With DFT-PBEsol, we obtain for SrEuAu2Zn4Ge2 (Amm2) a density of states within about 0.4 eV of the Fermi energy of 0.914 states/eV per atom, a spin polarization near EF of 65.63 %, a Voigt–Reuss–Hill shear modulus of 36.21 GPa, a modulus of elasticity (Hill average) of 94.20 GPa, a maximum zone-centre phonon frequency ω_max of the modelled cell of 225.1 cm^-1 and a maximum atom-resolved spin moment of 6.741 Bohr magnetons.
With DFT-PBEsol, we obtain for Cu₄ZnCdGe₂Te₈ (C2, monoclinic) a heat of formation of -0.11 eV/atom.
Calculations on a substitutional Se impurity at the Te site (site 1 of 3) in Zn₇S₄Te₃ (R3m, rhombohedral) (1 in 9) with DFT-HSE06 (remark: doubtful: it includes the strain energy of another functional's geometry) yield an energy of substitution of -0.77 eV.
Calculations on Rh₂B (Pnma, orthorhombic) with WC yield a calculated Eg of 0.00 eV.
With DFT-PBEsol, we obtain for Hf₄Pt₂NiPdGe₄ (Cm, monoclinic) (remark: doubtful) a CBM effective mass of 1.01 mₑ.
With DFT-PBEsol, we obtain for the (001) RhAsTe surface (P2₁3, cubic) (15.4 Å film) (remark: doubtful: the gap is so narrow that the bands may be crossed or inverted) a calculated lowest direct band-gap energy E_dir of 0.262 eV.
Calculations on Al substituting for Ga in Mn2ZnGa (P4/mmm) (1 in 8) with PBEsol+DMFT yield a maximum long-time d-shell magnetic moment in the paramagnetic phase of 2.995 Bohr magnetons and a maximum equal-time d-shell moment of 3.267 Bohr magnetons.
Calculations on a substitutional Be impurity at the Pt site in PtTe (R3̄m, rhombohedral) (1 in 14) with r²SCAN+rVV10 yield an energy of substitution of 1.40 eV.
Calculations on KCaAs (P4/nmm, tetragonal) with DFT-HSE06 yield a calculated lowest direct band-gap energy E_dir of 2.225 eV.
With DFT-r2SCAN, we obtain for ZrTiSn (P4/nmm, tetragonal) a cell length a of 4.028 Å and a lattice parameter c of 7.753 Å.
With DFT-r2SCAN, we obtain for the (010) Pb₄O₂SBr₂ surface (C2/m, monoclinic) (4.1 Å film) an EA of 2.69 eV.
With DFT-r2SCAN, we obtain for Ru₃CuAl₆ (Amm2, orthorhombic) an average volume per atom of 13.6 A^3/atom.